First-principles data

TASK gives Li6AsBi in P-6m2 an electron band mass of 0.30 m_e.
hybrid DFT (HSE06) predicts that Al4GaInP6 in P3m1 (-3% (0001) biaxial strain) has a calculated direct band gap of 2.533 eV.
DFT-PBEsol gives Zn2Hg2CdSe5 in R3m a bulk elastic modulus of 55 GPa.
HLE16 predicts that MgCd3O4 in P-43m (-0.75% uniaxial strain along [110]) has a calculated direct band gap of 2.188 eV.